| Formula | Symmetry | Functional | Remark | ΔH_f [eV per atom] | measured |
|---|---|---|---|---|---|
| trigonal Re2W2SeTe7 | P3m1, #156 | PBEsol | doubtful: it includes the strain energy of another functional's geometry | 0.01 | - |
| monoclinic Pb3CdTeSe3 | Cm, #8 | optB88-vdW | doubtful: it includes the strain energy of another functional's geometry | -0.49 | - |
| cubic In5CuSe8 | F-43m, #216 | PBEsol | - | -0.47 | - |
| GaP | R-3m | RPBE | - | -0.28 | GaP (cubic, F-43m): formation enthalpy = -102.5 kJ/mol (298 K) |
| trigonal AlGa2P3 | P3m1, #156 | MACE-MPA-0+D3(BJ) (machine-learned potential) | - | -0.47 | - |
| orthorhombic LiBF4 | Cmcm, #63 | PBE | - | -2.95 | LiBF4 (P3121): formation enthalpy = -1838.4 kJ/mol (298 K) |
| orthorhombic Ta2LiNaO6 | Amm2, #38 | PBEsol | doubtful: it includes the strain energy of another functional's geometry | -2.68 | - |
| trigonal GaInSb2 | P3m1, #156 | PBE | - | -0.11 | - |